Simulation summary

corundum-type gallium sesquioxide, C substitutional on O
functional: r2SCAN
distance from the C atom to its nearest neighbour, Ga (charge -2): 1.88 Å
displacement of the C atom from the lattice site (charge -2): 0.05 Å